Compound; Space group; Theory; Result
CaNb4Pd2; Cmmm; r2SCAN; E_f -0.3 eV/atom
FeSc2Al2O6N; P63mc; r2SCAN+U; "turn angle per unit length of the magnetic spiral 745 ° per nm; modulation period of the spiral spin structure 5 Å; deviation from collinearity of the nearest mutually rotated spins in the spin spiral 60 °"